First-principles data

hydroxylated (-111) face of monoclinic-phase HfO2 bearing 2.3 terminal and 2.3 bridging OH groups per square nanometer, C atom (bonded to 3 H and C) of intact adsorbed acetic acid, coverage 0.76 per nm²
functional: PBEsol ΔSCF on r2SCAN+rVV10 geometries
remark: its lab check passed, but had no case like this; at best metastable, as a reacted form is lower
C 1s core ionization energy (relative to the vacuum level of the surface with no adsorbate, calibrated using one experimental peak): 290.70 eV

gas-phase reaction Fe(C2Me2)(CO)4 → Fe(CO)4 + butyne, C2Me2: 2-butyne, butyne: 2-butyne
functional: a collision-limit estimate on PBE0-D3(BJ)
remark: not checked against measurements; a ground state's spin is unsure
maximum possible log10 k∞ at 200 °C, k∞ in s⁻¹: 8.5
maximum possible log10 k∞ at 300 °C, k∞ in s⁻¹: 10.5
maximum possible log10 k∞ at 400 °C, k∞ in s⁻¹: 11.9

regular Al–O bond near the amorphous Al2O3/bixbyite In2O3(001) heterojunction, 2.0 Å into the amorphous Al2O3 from interface 2, total charge 0, reaction: Al-O + H2 → Al-H + H-O
functional: HISS + transition-state theory with a kT/h prefactor
remark: one path at one site in one model; may include a change elsewhere in the stack; not checked against measurements
log10(kf/s⁻¹) with zero-point energy correction at 125 °C: 8.2
log10(kf/s⁻¹) with zero-point energy correction at 400 °C: 10.4
log10(k_reverse [s⁻¹]) at 125 °C, incl. ZPE: 5.5
log10(k_reverse [s⁻¹]) at 400 °C, incl. ZPE: 8.8

the gas-phase oxidative addition Rh(Me-amd)(CO) + SiH4 → RhH(Me-amd)(SiH3)(CO), Me-amd: N,N'-dimethylacetamidinate
functional: ωB97X-D3(BJ)
remark: the bond is only partly broken in the product
Hirshfeld partial charge on Rh in the reaction product: 0.25 e

Ta (Im-3m), r2SCAN structure
functional: LAK + Boltzmann transport with a constant mean free path
remark: the same calculation in r2SCAN missed its lab check
ordinary RH (295 K, B → 0): 0.949 ×10⁻¹⁰ m³/C

gas-phase reaction of IrH(CO)3 with H2O giving the oxidative-addition product IrH2(OH)(CO)3
functional: ωB97M-V//ωB97X-D3(BJ)
remark: this method missed its lab check on activation energies
Δ‡H at 298 K (singlet PES, referenced to separated reactants): 133.2 kJ mol⁻¹

diamond cubic Si (Fd-3m), Ga on Si's site next to Ga on Si's site, charge -1, spin 1/2, about D3d symmetry, nucleus: Si with 4 Si at 2.35 to 2.36 Å, 5.87 Å from the atom with the most spin, mean of 6 alike
functional: r2SCAN on HSE06 geometries
Voronoi spin population of the atom: 0.013 electrons

amorphous SiO2 with 4.1 OH per 100 Å² of surface, trichloro(cyclopentadienyl)hafnium adsorbed on a full inhibitor layer of bis(dimethylamino)dimethylsilane (bound by SiMe2(NMe2)2 + H* → SiC4H12N* + C2H7N; 2.1 per nm²), 1.45 nm² cell, gas at 10 Pa
functional: transition-state theory on ωB97M-V//r2SCAN+rVV10
remark: not checked against measurements; one patch of a glass that a learned potential made; the slab has a lower form; with estimated vibrations
log10 of the equilibrium fractional coverage of the molecular (non-dissociated) precursor state at 250 °C, ignoring its reactions: -6.4